Simulation summary

compound	space group	case	method	remark	result
SrEu4Mg	P4/mmm	at the lattice parameters of SrCa4Mg	DFT (PBEsol)	-	second-order elastic constant C44 18.38 GPa; max. atomic spin moment ms 7.274 μB; ν_VRH 0.206; longitudinal wave velocity of the polycrystalline aggregate 2.396 km s⁻¹; transverse elastic wave velocity in the polycrystal 1.457 km s⁻¹; Debye characteristic temperature from elastic data 141.2 K
RhCo2Pt2Al5	P4/mmm	-	HISS	doubtful	second-order elastic constant C44 110.9 GPa; ν_VRH 0.292; longitudinal wave velocity of the polycrystalline aggregate 5.479 km s⁻¹; transverse elastic wave velocity in the polycrystal 2.970 km s⁻¹; Debye characteristic temperature from elastic data 417.9 K
ZrAgPb	I4/mmm	-	MACE-MPA-0 (machine-learned potential)	-	second-order elastic constant C44 18.65 GPa; ν_VRH 0.352; longitudinal wave velocity of the polycrystalline aggregate 3.687 km s⁻¹; transverse elastic wave velocity in the polycrystal 1.763 km s⁻¹; Debye characteristic temperature from elastic data 208.9 K
NbIr2Al5	I4/mmm	-	MACE-MPA-0 (machine-learned potential)	-	second-order elastic constant C44 91.05 GPa; ν_VRH 0.248; longitudinal wave velocity of the polycrystalline aggregate 5.688 km s⁻¹; transverse elastic wave velocity in the polycrystal 3.294 km s⁻¹; Debye characteristic temperature from elastic data 441.1 K